Calculated properties

According to MS0, neutral antisite Ti on the Ir sublattice (TiIr) in Ti3Ir2Ge3 in No. 189 (pure-element reservoirs, 24-atom supercell) has a defect formation enthalpy ΔH_f of 2.02 eV. At the r2SCAN level, Cs2ClF in No. 123 shows a V/N of 36.6 Å^3/atom.